Simulation summary

rVV10 gives the (110) face of Zn2CuRu [Fm-3m, cubic] (8.3 Å thick layer) (remark: doubtful: the average over energy may be far from the value at the Fermi level itself, and can even change the other way) a DOS near EF (about ±0.2 eV) of 0.529 states/eV per atom.
r²SCAN+SOC predicts that a substitutional Sb impurity at the Si site (Sb_Si) in D88 pentatitanium trisilicide (1/18 substitution) (remark: doubtful: it includes the strain energy of another functional's geometry) has a substitutional energy of 0.89 eV.
HSE06 gives the (110) surface of La2AsTe [P4/mmm] (12.5 Å film) a workfunction of 2.79 eV.
Stillinger-Weber (force field) predicts that Zn2HgCdTeSe3 [Pm, monoclinic] has a transverse sound velocity vt of the polycrystalline aggregate of 2.033 km s⁻¹ and a ΘD (elastic) of 227.0 K.